tetragonal Fe-Ni compound Fe5Ni3(113) slab (space group P4/mmm, tetragonal) / r2SCAN / surface energy σ: 2.49 J m-2